Computed values

formula; symmetry; system; functional; result
PbC6; P6/mmm; -; DFT (LDA); computed band gap 0.00 eV
Ga3AlN2Sb2; Cm; -; DFT-PBE; density of states within about 0.2 eV of the Fermi energy 0.192 states/eV per atom
Zr3Fe4Sb2; P-62m; +1.5% axial strain in the [11-20] direction; DFT-PBE; atomic volume 17.2 A^3/atom
NiAg7; Cmmm; -; DFT-PBE; formation energy 0.10 eV/atom